An Ir substitutional on Co in TiCoNiZn (I-4m2) (1-in-8 replacement) was studied in mBEEF (remark: doubtful: it includes the strain energy of another functional's geometry), where its substitution energy equals -0.8 eV.

A Zn substitutional on Al (12-fold site) in Ir5Al6 (C2/m) (1-in-18 replacement) was studied in PBEsol, where its substitution energy equals 1.1 eV.

A Mn substitutional on Fe in Fe2Pd5 (P-1) (1-in-8 replacement) was studied in r2SCAN, where its substitution energy equals -0.7 eV.

Within HSE06, Bi substituting for V in B-V2O5 (C2/c) (1 in 8) (remark: doubtful: it includes the strain energy of another functional's geometry) is found to have a substitution energy of 6.3 eV.

Within PBEsol, a Ga substitutional on Si (site 2 of 3) in SiO2 (C2/m) (1-in-12 replacement) is found to have a substitution energy of 6.0 eV.

A Fe substitutional on Ta in TaSi2 (P3112) (1-in-9 replacement) was studied in SCAN+rVV10 (remark: doubtful: it includes the strain energy of another functional's geometry), where its substitution energy equals 1.9 eV.

A La substitutional on Ca (12-fold site) in Ca3Pd9B2Ge (P-3) (1-in-9 replacement) was studied in r2SCAN, where its substitution energy equals -0.3 eV.

A Se substitutional on S in KNaS (Pnma) (1-in-8 replacement) was studied in LDA (remark: doubtful: it includes the strain energy of another functional's geometry), where its substitution energy equals 0.2 eV.

An Al substitutional on In in Cu3In (C2/m) (1-in-8 replacement) was studied in PBEsol, where its substitution energy equals -0.8 eV.

Within PBEsol, Zn substituting for Mg in Mg4Rh7As6 (Im-3m) (1 in 8) is found to have a substitution energy of 1.2 eV.

Within MACE-MPA-0+D3(BJ) (machine-learned potential), an O substitutional on As (next to 1 Ga and 3 In) in In2GaAlAs4 (Pm) (1-in-16 replacement) is found to have a substitution energy of -2.0 eV.

Within r²SCAN+D3(BJ)+SOC, C substituting for Se (site 1 of 3) in HfSe3 (P21/m) (1 in 24) (remark: doubtful: it includes the strain energy of another functional's geometry) is found to have a substitution energy of 3.8 eV.

A Cd substitutional on Zn in Zn3Ga5 (R-3m) (1-in-12 replacement) was studied in BEEF-vdW (remark: doubtful: it includes the strain energy of another functional's geometry), where its substitution energy equals 0.1 eV.

A Cl substitutional on O (site 2 of 8) in Ga3AlSiO8 (Cm) (1-in-16 replacement) was studied in HSE06 (remark: doubtful: it includes the strain energy of another functional's geometry), where its substitution energy equals 6.4 eV.

Within PET-MAD-S 1.6 (machine-learned potential), a Si substitutional on Sn in Ag2Sn (C2/m) (1-in-12 replacement) is found to have a substitution energy of 0.9 eV.

A P substitutional on Te in Sc2TeSe (R3m) (1-in-7 replacement) was studied in r2SCAN, where its substitution energy equals -0.2 eV.

Within r2SCAN, a C substitutional on P (site 4 of 5) in In5GaP5As (P3m1) (1-in-20 replacement) is found to have a substitution energy of 3.2 eV.

Within r2SCAN, a Hf substitutional on Sb in BaSb2B2O7 (R32) (1-in-8 replacement) (remark: doubtful) is found to have a substitution energy of -2.5 eV.

A Pb substitutional on Ag in AgTl2AsSe4 (P1) (1-in-4 replacement) was studied in r²SCAN+rVV10, where its substitution energy equals 0.0 eV.

Within MACE-MPA-0 (machine-learned potential), an Al substitutional on Sn in TiPt6Sn (P4/mmm) (1-in-4 replacement) is found to have a substitution energy of -1.3 eV.

A Hg substitutional on Cd in chalcopyrite CdSnP2 (I-42d) (1-in-8 replacement) was studied in PBEsol, where its substitution energy equals 0.4 eV.

Within vdW-DF-cx, Mn substituting for Hg in beta-HgS (F-43m) (1 in 16) (remark: doubtful: it includes the strain energy of another functional's geometry) is found to have a substitution energy of -0.4 eV.

An I substitutional on Te in BaAg3Te3 (R-3) (1-in-12 replacement) was studied in PBEsol, where its substitution energy equals -1.1 eV.

Within MS1, a P substitutional on O in pyrite-type PbO2 (1-in-16 replacement) (remark: doubtful: it includes the strain energy of another functional's geometry) is found to have a substitution energy of 1.4 eV.

Within r²SCAN+SOC, a Hf substitutional on Ta (site 2 of 3) in Ta2NbW3 (C2/m) (1-in-12 replacement) (remark: doubtful: it includes the strain energy of another functional's geometry) is found to have a substitution energy of 0.8 eV.

A S substitutional on P in Ba4Au2AsP (P2/m) (1-in-4 replacement) was studied in HSE06 (remark: doubtful: it includes the strain energy of another functional's geometry), where its substitution energy equals -2.0 eV.

Within PET-MAD-S 1.6 (machine-learned potential), a Ga substitutional on Sn (next to 2 Ag, 1 Au and 3 Pd) in Pd3Au2AgSn6 (C2/m) (1-in-18 replacement) is found to have a substitution energy of 0.0 eV.

A Ta substitutional on Mo in W3Mo (C2/m) (1-in-8 replacement) was studied in PET-MAD-S 1.6 (machine-learned potential), where its substitution energy equals -0.4 eV.

An Al substitutional on Se in AgSe2NbO7 (Cmcm) (1-in-8 replacement) was studied in r²SCAN+D3(BJ), where its substitution energy equals -4.0 eV.

Within vdW-DF-cx, an As substitutional on O in alpha-BiFeO3 (1-in-18 replacement) (remark: doubtful: it includes the strain energy of another functional's geometry) is found to have a substitution energy of 4.9 eV.

Within rVV10, an As substitutional on S (site 1 of 5) in Sn3Pt2S10 (C2/m) (1-in-30 replacement) is found to have a substitution energy of 1.9 eV.

A Te substitutional on I (3-fold site) in SrI2 (Pbca) (1-in-16 replacement) was studied in r2SCAN, where its substitution energy equals 2.2 eV.